compound & symmetry & system & method & result \\
\hline
K$_{3}$F$_{2}$Br & #71 & uniaxial strain ε = +4.5% along [100] & DFT-LDA & ε$_{∞}$ (isotropic average) 2.266; long-wavelength refractive index n$_{∞}$ averaged over polarisation directions 1.505 \\
Sc3Pd2Au & P4/mmm & - & HSE03 & cell volume per atom 18.5 A^3/atom \\
GaInAu$_{2}$O$_{4}$ & #187 & - & PET-MAD-S 1.6 (machine-learned potential) & softest optical mode frequency at q = 0 (negative if unstable) 19.54 1/cm \\
TiSTe & #187 & pressurized to 4.5 GPa & r2SCAN+D3(BJ) & density of states within about 0.2 eV of the Fermi energy 0.685 states/eV per atom; DOS spin polarization near E$_{F}$ 28.19 %; highest spin magnetic moment among all atomic sites 0.152 μ_B \\
Sc$_{2}$YMgO & #123 & - & vdW-DF-cx & formation energy per atom -1.31 eV atom⁻¹ \\
Al$_{4}$In$_{3}$P$_{4}$As$_{3}$ & #160 & pressurized to 1 GPa & DFT (PBEsol) & cell volume per atom 23.2 A^3/atom \\
Al$_{4}$AsSb$_{3}$ & #115 & uniaxial strain ε = +1% along [100] & r2SCAN meta-GGA & E(ε) − E(0) 0.783 meV per atom; uniaxial stress (+ tensile, − compressive) 0.900 GPa \\
Mo$_{3}$Ti & #63 & - & DFT-LDA & density of states within about 0.2 eV of the Fermi energy 0.726 states/eV per atom \\